Simulation summary

Formula & Case & Functional & Remark & Valence band maximum relative to that of the wurtzite film, aligned at the anions [eV] & ΔE_c (conduction-band edge minus that of the wurtzite film, anion-referenced) [eV] \\
\hline
layered hexagonal (held flat) GaN with Lu on 33.3% of the cation sites & clamped to the wurtzite phase's (0001) plane at +2% biaxial strain, one quasi-random Ga32Lu16N48 cell & HSE06 on r2SCAN+rVV10 geometries & not checked against measurements & 0.67 & 0.23 \\